| Crystal | Symmetry | Method | Result |
|---|---|---|---|
| ScZrAsP | P4/mmm, No. 123 | DFT (r2SCAN) | first-neighbor distance r(Sc–As) 2.68 Å; first-neighbor distance r(Zr–P) 2.68 Å |
| Ba₂Pt₄InAs₃ | P4̄m2, No. 115 | DFT (r2SCAN) | first-neighbor distance r(Pt–As) 2.57 Å; first-neighbor distance r(Pt–In) 2.68 Å; first-neighbor distance r(Ba–Pt) 3.41 Å |
| Ir₂AuIn₄ | R3̄m, No. 166 | DFT (r2SCAN) | first-neighbor distance r(Ir–In) 2.72 Å; first-neighbor distance r(Ir–Au) 2.75 Å |
| Mg₂Ni₃Al | P6₃/mmc, No. 194 | DFT (r2SCAN) | first-neighbor distance r(Ni–Al) 2.40 Å; first-neighbor distance r(Ni–Ni) 2.40 Å; first-neighbor distance r(Mg–Ni) 2.76 Å |
| C₂₆H₁₀N₄S₄ | P1̄, No. 2 | r2SCAN+rVV10 | first-neighbor distance r(C–H) 1.08 Å; first-neighbor distance r(C–N) 1.16 Å; first-neighbor distance r(C–C) 1.36 Å; first-neighbor distance r(C–S) 1.72 Å |
| ScNiIn₂ | I4/mmm, No. 139 | DFT (r2SCAN) | first-neighbor distance r(Ni–In) 2.65 Å; first-neighbor distance r(Sc–Ni) 2.76 Å; first-neighbor distance r(In–In) 3.11 Å |
| LaTi₂Fe₉ | R3̄m, No. 166 | DFT (r2SCAN) | first-neighbor distance r(Fe–Fe) 2.39 Å; first-neighbor distance r(Ti–Fe) 2.80 Å; first-neighbor distance r(La–Fe) 2.88 Å |
| Nb₁₄RuPd | Cmmm, No. 65 | DFT (r2SCAN) | first-neighbor distance r(Nb–Ru) 2.74 Å; first-neighbor distance r(Nb–Nb) 2.77 Å; first-neighbor distance r(Nb–Pd) 2.79 Å |
| CeAgCl₅ | C2/c, No. 15 | r2SCAN+rVV10 | first-neighbor distance r(Ag–Cl) 2.55 Å; first-neighbor distance r(Ce–Cl) 2.59 Å |
| Sr3AgSn2 | Pnma | DFT (r2SCAN) | first-neighbor distance r(Ag–Sn) 2.85 Å; first-neighbor distance r(Sr–Ag) 3.29 Å |
| MnInTiS3 | Cmcm | DFT (r2SCAN) | first-neighbor distance r(Mn–S) 2.33 Å; first-neighbor distance r(Ti–S) 2.48 Å; first-neighbor distance r(In–S) 2.93 Å |
| C₆H₁₆I₂N₂Pd | C2/c, No. 15 | r2SCAN+rVV10 | first-neighbor distance r(H–C) 1.09 Å; first-neighbor distance r(N–C) 1.48 Å; first-neighbor distance r(N–Pd) 2.13 Å; first-neighbor distance r(Pd–I) 2.61 Å |
| NaTl-type LiCd | Fd3̄m, No. 227 | DFT (r2SCAN) | first-neighbor distance r(Li–Cd) 2.89 Å; first-neighbor distance r(Li–Li) 2.89 Å |
| FeIn2TiO6 | P1 | r2SCAN+U | first-neighbor distance r(Ti–O) 1.90 Å; first-neighbor distance r(Fe–O) 2.00 Å; first-neighbor distance r(In–O) 2.10 Å |
| La₂Ni₂Ga | Immm, No. 71 | DFT (r2SCAN) | first-neighbor distance r(Ni–Ga) 2.58 Å; first-neighbor distance r(La–Ni) 2.93 Å |
| BaScPt₂Al | I4̄m2, No. 119 | DFT (r2SCAN) | first-neighbor distance r(Pt–Al) 2.65 Å; first-neighbor distance r(Sc–Pt) 2.65 Å; first-neighbor distance r(Ba–Pt) 3.40 Å |